Formula	Case	Functional	Bond distance of the new Si-Ge bond in the product state [Å]	Bond distance of the new Cl-Si bond in the product state [Å]
hydrogen-passivated (2×1) reconstruction of the silicon (001) surface, outside the reaction site	reaction SiH3Cl(g) → SiH3* + Cl* (dissociative adsorption; SiH3 goes to the Ge atom and Cl to the Si atom) at the two atoms of one dimer (bare Si and bare Ge), periodic surface cell, 2.36 nm²	r2SCAN+rVV10	2.38	2.09